First-principles data

Q: What does PBEsol give for sodium peroxide (NaO) (#71) ((010) biaxial strain, ε∥ = -3.6%, ε⊥ = 0)?
A: The mean electron effective mass is 0.76 m_e.

Task: estimate the PBE result for Ga3Al3NAs5 (Pmm2) (remark: doubtful).
Answer: mean electron effective mass 0.20 m_e

Experimentally, YNbO4 (M fergusonite (monoclinic), C2/c) has a highest zone-centre phonon of 815 cm⁻¹ (powder, Raman-active modes only, Raman spectroscopy).
Q: What does SevenNet-l3i5 (machine-learned potential) give for yttrium niobate (YNbO4) (#65) (remark: without LO-TO splitting)?
A: The highest zone-center phonon frequency is 762 cm-1.

Q: What does PBE give for VMo3Ge4Si4 (#44) (+2.4% (001) biaxial strain)?
A: The density of states within about 0.4 eV of the Fermi level is 0.309 states/eV per atom, the energy relative to the unstrained cell is 18.68 meV/atom and the mean in-plane stress, positive in tension is 8.396 GPa.

Q: What does LDA give for the gallium aluminum oxide GaAlO3 (#167)?
A: The volume is 9.1 Å³/atom.

Task: estimate the PBE result for the cadmium zinc telluride CdZn2Te3 (#156) (uniaxial strain ∥ [1-100]: +1%).
Answer: hole mass (harmonic mean over directions) 0.169 m_e, energy relative to the unstrained cell 0.479 meV/atom and uniaxial stress, positive in tension 0.491 GPa

Task: estimate the PBE+D3(BJ) result for ReSSe (#164).
Answer: density of states within about 0.2 eV of the Fermi level 0.631 states/eV per atom, shear modulus (Hill average) 30.34 GPa, Young's modulus (Hill average) 76.73 GPa, elastic constant C11 131.0 GPa, elastic constant C12 -2.65 GPa and elastic constant C13 41.36 GPa

Q: What does MACE-MPA-0 (machine-learned potential) give for PbMgS2 (R3m) (remark: without LO-TO splitting)?
A: The highest zone-center phonon frequency is 287 cm-1.

Q: What does r²SCAN+rVV10 give for CoTi intermetallic (#221)?
A: The net magnetic moment is 0.45 μB/atom.

Task: estimate the HSE06 result for a two-dimensional structure of MoSSe (uniaxial Δa/a0 = +1.2%, with a the shortest lattice vector) (remark: doubtful).
Answer: electron affinity 3.74 eV

Q: What does SCAN give for the hafnium zirconium titanium oxide Hf2ZrTiO8 (#25) (pressure: 4.5 GPa)?
A: The hole mass (harmonic mean over directions) is 1.598 m_e.

Q: What does PBE give for Hf2Ti2C3N (#160) (+1.6% [1-100] uniaxial strain, lateral dimensions fixed)?
A: The mean distance to the nearest neighbour is 2.222 Å, the shortest distance from Ti to its first shell of neighbours is 2.163 Å and the longest distance from Ti to its first shell of neighbours is 2.293 Å.